| crystal | symmetry | case | functional | remark | result |
|---|---|---|---|---|---|
| cubic Sc2O3 | Ia-3 | Ti migration by the vacancy mechanism, path: the lowest for long-range travel, on Sc's site, paired with a vacancy of Sc, charge -2 | DFT-r2SCAN | not checked against measurements | migration energy ΔE_m 2.90 eV |
| diffusion of the pair of substitutional Cu and a vacancy on Ru sites in bulk CsCl-type RuAl | - | - | DFT-r2SCAN | not checked against measurements | activation barrier for migration 2.27 eV |
| ZB InP | - | Sn diffusing interstitially, path: the lowest for long-range travel, charge 0 | DFT-r2SCAN | - | migration energy ΔE_m 0.84 eV |
| Ni2Al3 | P-3m1 | Sc diffusion by exchange with a vacancy, replacing aluminum, with an aluminum-site vacancy as its partner | RPBE on r²SCAN geometries | not checked against measurements; an upper bound; activation energies built on it missed their lab check | migration barrier within the (001) plane 1.24 eV; upper bound on the 3D migration barrier 1.55 eV; highest transition-state energy among the impurity hops, referenced to the ground-state impurity–vacancy complex 0.21 eV |
| diffusion of the pair of substitutional S and a vacancy on Ni sites along the Σ9 (221)[1-10] symmetric tilt grain boundary in CsCl-type NiAl | - | - | DFT-r2SCAN | not checked against measurements; a path might leave an antisite behind; a lower path may exist | migration barrier along [1-10] 2.07 eV; migration barrier along [11-4] 2.60 eV; lowest-direction migration energy relative to bulk -0.81 eV; migration barrier in the easiest direction minus the bulk's, plus the segregation energy -2.27 eV |
| Ti2AlC | P6_3/mmc | In diffusion by exchange with a vacancy, replacing aluminum, with an aluminum-site vacancy as its partner | PBEsol on r²SCAN geometries | not checked against measurements; activation energies built on it missed their lab check | migration barrier within the (001) plane 0.85 eV; highest transition-state energy among the impurity hops, referenced to the ground-state impurity–vacancy complex 0.72 eV |
| NbN | P-6m2 | Sn diffusion by exchange with a vacancy, replacing niobium, with a niobium-site vacancy as its partner | RPBE on r²SCAN geometries | not checked against measurements; activation energies built on it missed their lab check | migration barrier within the (001) plane 3.08 eV; upper bound on the 3D migration barrier 3.22 eV; highest transition-state energy among the impurity hops, referenced to the ground-state impurity–vacancy complex 1.20 eV |
| diffusion of the interstitial H in bulk B20 CoSi | - | - | DFT-r2SCAN | this method missed its lab check | activation barrier for migration 0.95 eV |